orthorhombic MgZn3Ga2 [Immm, no. 71] by r2SCAN -> cell parameter a 4.099 Å, lattice parameter b 7.903 Å, length of lattice vector c 12.47 Å
tetragonal SrScP [P4/nmm, no. 129], Cl_P center, 1/8 substitution by PET-OMat-S (machine-learned potential) -> substitution energy E_sub 0.41 eV
orthorhombic YRuO3 [Pnma, no. 62], (001) surface plane, 10.2 Å slab by PBEsol -> DOS near EF (about ±0.2 eV) 0.496 states/eV per atom, spin polarization near EF -28.68 %, maximum atom-resolved spin moment 0.652 μ_B
orthorhombic YSc2PtGa3Ge2 [Amm2, no. 38], H_i⁰ center, 36-atom supercell, elemental reference states by MACE-MPA-0 (machine-learned potential) -> E_form 0.50 eV
monoclinic CdHgMg2SSe3 [Cm, no. 8] by HSE06 -> computed bandgap energy 1.57 eV
ZrAu2Ga, (110) film, about 9 Å thick, with Cu for the outermost Au by HSE06 (remark: doubtful: this k-mesh is coarse for a metal) -> electron work function 4.46 eV
trigonal Ti2W7 [P-3m1, no. 164], vanadium at the tungsten position (next to 4 Ti and 10 W), 1/28 substitution by rev-vdW-DF2 (remark: doubtful: it includes the strain energy of another functional's geometry) -> substitution energy E_sub 0.25 eV
L21 TiPd2Al, (110) surface plane, 6.6 Å slab by HISS -> electron work function 4.20 eV
Ta4Mo [R-3m], (0001) surface, 14.1 Å film by r2SCAN -> DOS near EF (about ±0.2 eV) 1.188 states/eV per atom
WPd3, (100)-cut slab, ~9 Å thick ({0001} of the parent hexagonal lattice), outermost Pd replaced by Au by HSE12s -> computed bandgap energy 0.00 eV
orthorhombic LaCu2As2 [Fmmm, no. 69] by mBEEF -> DOS near EF (about ±0.4 eV) 0.360 states/eV per atom
orthorhombic PbClBr [Pnma, no. 62] by r²SCAN+rVV10 -> V/N 27.1 Å³/atom
hexagonal Sc2InN [P63/mmc, no. 194], (10-10) surface plane, 11.2 Å slab by HSE06 -> DOS near EF (about ±0.2 eV) 0.456 states/eV per atom
monoclinic Pd5S2 [C2/c, no. 15], (001) surface plane, 13.4 Å slab by PBEsol -> electron work function 5.04 eV
tetragonal NbNiSi2 [P4/nmm, no. 129], (100) surface plane, 8.9 Å slab by TM -> net spin moment 0.01 μ_B/atom
tetragonal VCo4Al5 [P4/mmm, no. 123], (101) surface plane, 8.3 Å slab by PBEsol -> net spin moment 0.23 μ_B/atom